WC-type niobium nitride(11-20) (P-6m2), 5.9 Å thick; PBE; surface energy: 2.80 J/m²
Al2PAs (R-3m); MACE-MPA-0 (machine-learned potential); volume: 17.2 Å³ per atom
ε-InSe (P-6m2), sheet, 3 layers; PBE+D3(BJ); hole mass (harmonic mean over directions): 1.514 m_e
Ni3Al4 (C2/m), (001) surface, 9.0 Å film; PBEsol; mean distance to the nearest neighbour: 2.375 Å; distance between the film's outermost nuclei: 7.391 Å; shortest distance between two atoms: 2.340 Å
Co4Al3Fe (Im-3m), neutral Co vacancy, 32-atom cell; PBE; mean outward shift of the defect site's first shell of neighbours: -0.070 Å; largest shift of a host atom: 0.073 Å
TaIrSi(010) (Pnma), 5.7 Å thick; PBE; surface energy: 2.79 J/m²
fluorite-type cobalt disilicide; PBE (remark: doubtful: it includes the strain energy of another functional's geometry); formation energy: -0.38 eV per atom; vs measured: formation enthalpy = -24.6 kcal/mol (298 K)
rhombohedral potassium niobate (R3m); PBE; density: 4.453 g/cm³; mean distance to the nearest neighbour: 2.069 Å; lattice constant a: 5.737 Å; lattice constant c: 7.065 Å; mean distance from K to its 6 nearest neighbours: 2.826 Å; vs measured: KNbO3 (Amm2): density = 4.64 g/cm³ (298 K)
Li2TaNbO6 (R-3), (11-20) surface, 5.2 Å film; PBEsol (remark: doubtful: it includes the strain energy of another functional's geometry); surface energy: 1.00 J/m²
TaPt3(100) (Pmmn), 9.1 Å thick; r2SCAN; mean distance to the nearest neighbour: 2.684 Å; distance between the film's outermost nuclei: 6.972 Å; shortest distance between two atoms: 2.621 Å
Mg5ZnS6 (C2/m); HSE06; calculated widest gap near the Fermi level: 2.905 eV; calculated gap between filled and empty levels: 2.905 eV
Hg2SiO4 (Fddd); HSE06@PBE; calculated band gap: 2.90 eV
ordered Mg0.25Cd0.75Te(11-20) (R3m), 9.2 Å thick; LDA (remark: doubtful: it includes the strain energy of another functional's geometry); surface energy: 0.40 J/m²
WMo3Se2Te6 (P3m1), neutral Mo-site vacancy (site 1 of 3), 36-atom supercell, referenced to the pure elements; SevenNet-0 (machine-learned potential) (remark: doubtful: it includes the strain energy of another functional's geometry); formation energy: 2.26 eV
W2MoSi6 (C222); LDA; lattice constant a: 4.549 Å; lattice constant b: 7.886 Å; lattice constant c: 6.553 Å; density: 8.931 g/cm³; mean distance to the nearest neighbour: 2.540 Å; mean distance from Si to its 10 nearest neighbours: 2.595 Å
SnPtS3Se (Pm), Ti substituting for Sn, 1 in 4; PBE+D3(BJ); lattice constant a: 5.382 Å; lattice constant b: 3.650 Å; lattice constant c: 6.213 Å; mean distance from the doped site to its 6 nearest neighbours: 2.489 Å; change in volume per atom: -2.242 %